DFT results

hydroxylated α-cristobalite SiO2(101) with 4.9 single silanols per nm², reaction O-VCl3* + NH3 → O-VCl2(NH2)* + HCl (co-reactant's ligand exchange; following O-H* + VCl4 → O-VCl3* + HCl; the grafted V is bonded to one O and one OH of the surface), 1.63 nm² supercell; transition-state theory on HSE06-D3(BJ)//r2SCAN+rVV10 (remark: r2SCAN+rVV10 missed its lab check on barriers; a lower path may exist; the products lie above the transition state); log10 r (r in s⁻¹ per free site), from the gas phase at 1 Torr and 400 °C: -0.4; base-10 logarithm of the rate constant (s⁻¹) at 100 °C, with the adsorbed state as the initial state: -9.0; base-10 logarithm of the rate constant (s⁻¹) at 200 °C, with the adsorbed state as the initial state: -4.5; base-10 logarithm of the rate constant (s⁻¹) at 300 °C, with the adsorbed state as the initial state: -1.6; base-10 logarithm of the rate constant (s⁻¹) at 400 °C, with the adsorbed state as the initial state: 0.4
clean Ge(111)-(2×2) adatom reconstruction, reaction Si3H8(g) → Si2H5* + SiH3* (dissociative adsorption; Si2H5 goes to the Ge rest atom and SiH3 to the Ge adatom) at an adatom and the nearest rest atom (bare Ge and bare Ge), 1.66 nm² supercell; transition-state theory on RPBE//r2SCAN+rVV10 (remark: r2SCAN+rVV10 missed its lab check on barriers); log10 r (r in s⁻¹ per free site), from the gas phase at 1 Torr and 300 °C: -9.6; log10 r (r in s⁻¹ per free site), from the gas phase at 1 Torr and 400 °C: -8.0; log10 r (r in s⁻¹ per free site), from the gas phase at 1 Torr and 500 °C: -6.9
Si(110), with one H on each top Si atom, etch step Br2(g) → Br (on a further Si) + Br (on the site's own Si), with the surface's Si-Si parted, and Si-H formed (the first reaction of Br2 near the Si-H end group's bond of (*Si)(*SiH)2SiH), 1.25 nm² cell; transition-state theory on RPBE//r2SCAN+rVV10 (remark: r2SCAN+rVV10 missed its lab check on barriers; a lower path may exist; another bond may react more easily); log₁₀ of the barrier-crossing rate (s⁻¹ per free site) from the gas phase at 25 °C and 1 Torr: -11.8; log₁₀ of the barrier-crossing rate (s⁻¹ per free site) from the gas phase at 250 °C and 1 Torr: -5.5; log₁₀ of the barrier-crossing rate (s⁻¹ per free site) from the gas phase at 600 °C and 1 Torr: -1.9